- In4PAs2Sb in Cm: r2SCAN ΔH_f -0.32 eV atom⁻¹